Calculated properties

According to r2SCAN, a Ge vacancy near the interface of SiO2 on Si0.75Ge0.25(110) strained to Si (2.9 Å into the Si0.75Ge0.25 from interface 1, at a site bonded to 1 Ge + 3 Si) (remark: one site in one model; shallow levels aren't counted) has a stable charge state at the VBM of Si<sub>0.75</sub>Ge<sub>0.25</sub> of 0.00 e and a q(E<sub>F</sub> = E<sub>CBM</sub>), Si<sub>0.75</sub>Ge<sub>0.25</sub> of -1 e. According to HISS, N on Si's site near the interface of pseudomorphic Si0.75Ge0.25 on Si(001) (0.3 Å into the Si from interface 1) (remark: one site in one model; shallow levels aren't counted) has a stable charge state at the VBM of Si<sub>0.75</sub>Ge<sub>0.25</sub> of 1 e and a q(E<sub>F</sub> = E<sub>CBM</sub>), Si<sub>0.75</sub>Ge<sub>0.25</sub> of -1 e.